G0W0@ωB97X-D3(BJ)//ωB97X-D3(BJ) predicts that gaseous Rh(chd) (name: (1,3-cyclohexadiene)rhodium) (remark: not checked against measurements) has a binding energy of occupied level 13 (counted from the highest, with levels of like energy grouped) of 12.7 eV, a binding energy of occupied level 14 (counted from the highest, with levels of like energy grouped) of 13.8 eV, a binding energy of occupied level 15 (counted from the highest, with levels of like energy grouped) of 14.1 eV, a binding energy of occupied level 16 (counted from the highest, with levels of like energy grouped) of 15.3 eV, a binding energy of occupied level 17 (counted from the highest, with levels of like energy grouped) of 16.2 eV and a binding energy of occupied level 18 (counted from the highest, with levels of like energy grouped) of 16.9 eV.

G0W0@ωB97X-D3(BJ)//ωB97X-D3(BJ) predicts that gaseous Hf(OiPr) (name: isopropoxohafnium) (remark: not checked against measurements) has a binding energy of occupied level 13 (counted from the highest, with levels of like energy grouped) of 24.6 eV, a binding energy of occupied level 14 (counted from the highest, with levels of like energy grouped) of 30.3 eV and a binding energy of occupied level 15 (counted from the highest, with levels of like energy grouped) of 39.8 eV.

G0W0@ωB97X-D3(BJ)//ωB97X-D3(BJ) predicts that gaseous Rh(hfac)(C2H4)2 (name: bis(ethylene)(hexafluoroacetylacetonato)rhodium) (remark: not checked against measurements) has a binding energy of occupied level 13 (counted from the highest, with levels of like energy grouped) of 14.7 eV, a binding energy of occupied level 14 (counted from the highest, with levels of like energy grouped) of 15.1 eV, a binding energy of occupied level 15 (counted from the highest, with levels of like energy grouped) of 15.2 eV, a binding energy of occupied level 16 (counted from the highest, with levels of like energy grouped) of 15.4 eV, a binding energy of occupied level 17 (counted from the highest, with levels of like energy grouped) of 15.8 eV and a binding energy of occupied level 18 (counted from the highest, with levels of like energy grouped) of 15.9 eV.

G0W0@ωB97X-D3(BJ)//ωB97X-D3(BJ) predicts that gaseous In(NMe2)2 (name: bis(dimethylamido)indium) (remark: not checked against measurements) has a binding energy of occupied level 13 (counted from the highest, with levels of like energy grouped) of 15.9 eV, a binding energy of occupied level 14 (counted from the highest, with levels of like energy grouped) of 19.5 eV, a binding energy of occupied level 15 (counted from the highest, with levels of like energy grouped) of 22.4 eV, a binding energy of occupied level 16 (counted from the highest, with levels of like energy grouped) of 22.5 eV, a binding energy of occupied level 17 (counted from the highest, with levels of like energy grouped) of 23.8 eV and a binding energy of occupied level 18 (counted from the highest, with levels of like energy grouped) of 27.0 eV.

G0W0@ωB97X-D3(BJ)//ωB97X-D3(BJ) gives gaseous Zr(vinyl)(OMe)3 (name: trimethoxo(vinyl)zirconium) (remark: not checked against measurements) a binding energy of occupied level 13 (counted from the highest, with levels of like energy grouped) of 21.8 eV, a binding energy of occupied level 14 (counted from the highest, with levels of like energy grouped) of 23.2 eV, a binding energy of occupied level 15 (counted from the highest, with levels of like energy grouped) of 29.9 eV and a binding energy of occupied level 16 (counted from the highest, with levels of like energy grouped) of 36.9 eV.

G0W0@ωB97X-D3(BJ)//ωB97X-D3(BJ) predicts that gaseous Fe(dmbd)(CO)2 (name: dicarbonyl(2,3-dimethylbutadiene)iron) (remark: not checked against measurements; a ground state's spin is unsure) has a binding energy of occupied level 13 (counted from the highest, with levels of like energy grouped) of 12.6 eV, a binding energy of occupied level 14 (counted from the highest, with levels of like energy grouped) of 13.5 eV, a binding energy of occupied level 15 (counted from the highest, with levels of like energy grouped) of 13.6 eV, a binding energy of occupied level 16 (counted from the highest, with levels of like energy grouped) of 13.9 eV, a binding energy of occupied level 17 (counted from the highest, with levels of like energy grouped) of 14.0 eV and a binding energy of occupied level 18 (counted from the highest, with levels of like energy grouped) of 14.4 eV.

G0W0@ωB97X-D3(BJ)//ωB97X-D3(BJ) predicts that gaseous SnMe2F (name: fluorodimethyltin) (remark: not checked against measurements) has a binding energy of occupied level 13 (counted from the highest, with levels of like energy grouped) of 22.8 eV and a binding energy of occupied level 14 (counted from the highest, with levels of like energy grouped) of 34.2 eV.

G0W0@ωB97X-D3(BJ)//ωB97X-D3(BJ) gives gaseous MoCl(CO) (name: carbonylchloromolybdenum) (remark: not checked against measurements) a binding energy of occupied level 13 (counted from the highest, with levels of like energy grouped) of 35.9 eV.

G0W0@ωB97X-D3(BJ)//ωB97X-D3(BJ) predicts that gaseous RhBr(CO)2 (name: bromodicarbonylrhodium) (remark: not checked against measurements) has a binding energy of occupied level 13 (counted from the highest, with levels of like energy grouped) of 23.0 eV and a binding energy of occupied level 14 (counted from the highest, with levels of like energy grouped) of 35.9 eV.

G0W0@ωB97X-D3(BJ)//ωB97X-D3(BJ) gives gaseous Se(NH2)(NEtMe) (name: amido(ethylmethylamido)selenium) a binding energy of occupied level 13 (counted from the highest, with levels of like energy grouped) of 18.8 eV.

G0W0@ωB97X-D3(BJ)//ωB97X-D3(BJ) gives gaseous MoF5(hmds) (name: (bis(trimethylsilyl)amido)pentafluoromolybdenum) (remark: not checked against measurements) a binding energy of occupied level 13 (counted from the highest, with levels of like energy grouped) of 14.1 eV, a binding energy of occupied level 14 (counted from the highest, with levels of like energy grouped) of 14.3 eV, a binding energy of occupied level 15 (counted from the highest, with levels of like energy grouped) of 14.4 eV, a binding energy of occupied level 16 (counted from the highest, with levels of like energy grouped) of 14.5 eV, a binding energy of occupied level 17 (counted from the highest, with levels of like energy grouped) of 14.7 eV and a binding energy of occupied level 18 (counted from the highest, with levels of like energy grouped) of 14.8 eV.

G0W0@ωB97X-D3(BJ)//ωB97X-D3(BJ) predicts that gaseous SiMe2(OSiMe3)2 (name: octamethyltrisiloxane) has a binding energy of occupied level 13 (counted from the highest, with levels of like energy grouped) of 14.5 eV, a binding energy of occupied level 14 (counted from the highest, with levels of like energy grouped) of 14.7 eV, a binding energy of occupied level 15 (counted from the highest, with levels of like energy grouped) of 15.0 eV, a binding energy of occupied level 16 (counted from the highest, with levels of like energy grouped) of 17.0 eV and a binding energy of occupied level 17 (counted from the highest, with levels of like energy grouped) of 18.1 eV.

G0W0@ωB97X-D3(BJ)//ωB97X-D3(BJ) gives gaseous Ru(tBu-dad) (name: (1,4-di-tert-butyl-1,4-diazabutadiene)ruthenium) (remark: not checked against measurements; a ground state's spin is unsure) a binding energy of occupied level 13 (counted from the highest, with levels of like energy grouped) of 11.0 eV, a binding energy of occupied level 14 (counted from the highest, with levels of like energy grouped) of 11.4 eV, a binding energy of occupied level 15 (counted from the highest, with levels of like energy grouped) of 11.9 eV, a binding energy of occupied level 16 (counted from the highest, with levels of like energy grouped) of 12.1 eV, a binding energy of occupied level 17 (counted from the highest, with levels of like energy grouped) of 12.2 eV and a binding energy of occupied level 18 (counted from the highest, with levels of like energy grouped) of 12.5 eV.

G0W0@ωB97X-D3(BJ)//ωB97X-D3(BJ) predicts that gaseous GaH(OtBu) (name: (tert-butoxo)hydridogallium) (remark: not checked against measurements) has a binding energy of occupied level 13 (counted from the highest, with levels of like energy grouped) of 15.4 eV, a binding energy of occupied level 14 (counted from the highest, with levels of like energy grouped) of 16.0 eV, a binding energy of occupied level 15 (counted from the highest, with levels of like energy grouped) of 18.4 eV, a binding energy of occupied level 16 (counted from the highest, with levels of like energy grouped) of 18.4 eV, a binding energy of occupied level 17 (counted from the highest, with levels of like energy grouped) of 22.4 eV and a binding energy of occupied level 18 (counted from the highest, with levels of like energy grouped) of 24.7 eV.

G0W0@ωB97X-D3(BJ)//ωB97X-D3(BJ) gives gaseous TiCl3(NEt2) (name: trichloro(diethylamido)titanium) (remark: not checked against measurements) a binding energy of occupied level 13 (counted from the highest, with levels of like energy grouped) of 14.2 eV, a binding energy of occupied level 14 (counted from the highest, with levels of like energy grouped) of 15.1 eV, a binding energy of occupied level 15 (counted from the highest, with levels of like energy grouped) of 16.8 eV, a binding energy of occupied level 16 (counted from the highest, with levels of like energy grouped) of 17.2 eV, a binding energy of occupied level 17 (counted from the highest, with levels of like energy grouped) of 19.5 eV and a binding energy of occupied level 18 (counted from the highest, with levels of like energy grouped) of 21.7 eV.

G0W0@ωB97X-D3(BJ)//ωB97X-D3(BJ) predicts that gaseous GeF(OH)2 (name: fluorodihydroxogermanium) (remark: not checked against measurements) has a binding energy of occupied level 13 (counted from the highest, with levels of like energy grouped) of 19.7 eV, a binding energy of occupied level 14 (counted from the highest, with levels of like energy grouped) of 31.4 eV, a binding energy of occupied level 15 (counted from the highest, with levels of like energy grouped) of 31.9 eV and a binding energy of occupied level 16 (counted from the highest, with levels of like energy grouped) of 36.0 eV.

G0W0@ωB97X-D3(BJ)//ωB97X-D3(BJ) gives gaseous Hacnac (name: 4-methylamino-3-penten-2-one) a binding energy of occupied level 13 (counted from the highest, with levels of like energy grouped) of 15.9 eV, a binding energy of occupied level 14 (counted from the highest, with levels of like energy grouped) of 16.7 eV, a binding energy of occupied level 15 (counted from the highest, with levels of like energy grouped) of 18.2 eV and a binding energy of occupied level 16 (counted from the highest, with levels of like energy grouped) of 19.2 eV.

G0W0@ωB97X-D3(BJ)//ωB97X-D3(BJ) gives gaseous AuMe(PMe3) (name: methyl(trimethylphosphine)gold) (remark: not checked against measurements) a binding energy of occupied level 13 (counted from the highest, with levels of like energy grouped) of 20.3 eV, a binding energy of occupied level 14 (counted from the highest, with levels of like energy grouped) of 23.1 eV and a binding energy of occupied level 15 (counted from the highest, with levels of like energy grouped) of 25.0 eV.

G0W0@ωB97X-D3(BJ)//ωB97X-D3(BJ) gives gaseous WOCl4(C2H4) (name: tetrachloro(ethylene)oxotungsten) (remark: not checked against measurements) a binding energy of occupied level 13 (counted from the highest, with levels of like energy grouped) of 17.1 eV, a binding energy of occupied level 14 (counted from the highest, with levels of like energy grouped) of 20.3 eV, a binding energy of occupied level 15 (counted from the highest, with levels of like energy grouped) of 25.0 eV, a binding energy of occupied level 16 (counted from the highest, with levels of like energy grouped) of 25.3 eV, a binding energy of occupied level 17 (counted from the highest, with levels of like energy grouped) of 25.7 eV and a binding energy of occupied level 18 (counted from the highest, with levels of like energy grouped) of 29.6 eV.

G0W0@ωB97X-D3(BJ)//ωB97X-D3(BJ) predicts that gaseous MoCpF2 (name: (cyclopentadienyl)difluoromolybdenum) (remark: not checked against measurements; a ground state's spin is unsure) has a binding energy of occupied level 13 (counted from the highest, with levels of like energy grouped) of 14.2 eV, a binding energy of occupied level 14 (counted from the highest, with levels of like energy grouped) of 14.3 eV, a binding energy of occupied level 15 (counted from the highest, with levels of like energy grouped) of 14.3 eV, a binding energy of occupied level 16 (counted from the highest, with levels of like energy grouped) of 14.8 eV, a binding energy of occupied level 17 (counted from the highest, with levels of like energy grouped) of 15.0 eV and a binding energy of occupied level 18 (counted from the highest, with levels of like energy grouped) of 15.2 eV.

G0W0@ωB97X-D3(BJ)//ωB97X-D3(BJ) gives gaseous RhO(OH)2 (name: dihydroxooxorhodium) (remark: not checked against measurements) a binding energy of occupied level 13 (counted from the highest, with levels of like energy grouped) of 17.5 eV, a binding energy of occupied level 14 (counted from the highest, with levels of like energy grouped) of 29.0 eV, a binding energy of occupied level 15 (counted from the highest, with levels of like energy grouped) of 30.1 eV and a binding energy of occupied level 16 (counted from the highest, with levels of like energy grouped) of 31.0 eV.

G0W0@ωB97X-D3(BJ)//ωB97X-D3(BJ) predicts that gaseous Ni(OH)(iPr-amd) (name: (N,N'-diisopropylacetamidinato)(hydroxo)nickel) (remark: not checked against measurements) has a binding energy of occupied level 13 (counted from the highest, with levels of like energy grouped) of 11.4 eV, a binding energy of occupied level 14 (counted from the highest, with levels of like energy grouped) of 11.8 eV, a binding energy of occupied level 15 (counted from the highest, with levels of like energy grouped) of 12.0 eV, a binding energy of occupied level 16 (counted from the highest, with levels of like energy grouped) of 12.1 eV, a binding energy of occupied level 17 (counted from the highest, with levels of like energy grouped) of 12.3 eV and a binding energy of occupied level 18 (counted from the highest, with levels of like energy grouped) of 12.3 eV.

G0W0@ωB97X-D3(BJ)//ωB97X-D3(BJ) gives gaseous IrCp(CO)(PMe3) (name: carbonyl(cyclopentadienyl)(trimethylphosphine)iridium) (remark: not checked against measurements) a binding energy of occupied level 13 (counted from the highest, with levels of like energy grouped) of 14.3 eV, a binding energy of occupied level 14 (counted from the highest, with levels of like energy grouped) of 14.5 eV, a binding energy of occupied level 15 (counted from the highest, with levels of like energy grouped) of 15.1 eV, a binding energy of occupied level 16 (counted from the highest, with levels of like energy grouped) of 15.1 eV, a binding energy of occupied level 17 (counted from the highest, with levels of like energy grouped) of 15.6 eV and a binding energy of occupied level 18 (counted from the highest, with levels of like energy grouped) of 17.5 eV.

G0W0@ωB97X-D3(BJ)//ωB97X-D3(BJ) gives gaseous ScCl2(OtBu) (name: (tert-butoxo)dichloroscandium) (remark: not checked against measurements) a binding energy of occupied level 13 (counted from the highest, with levels of like energy grouped) of 18.8 eV, a binding energy of occupied level 14 (counted from the highest, with levels of like energy grouped) of 22.9 eV, a binding energy of occupied level 15 (counted from the highest, with levels of like energy grouped) of 23.8 eV, a binding energy of occupied level 16 (counted from the highest, with levels of like energy grouped) of 25.1 eV, a binding energy of occupied level 17 (counted from the highest, with levels of like energy grouped) of 30.4 eV and a binding energy of occupied level 18 (counted from the highest, with levels of like energy grouped) of 39.8 eV.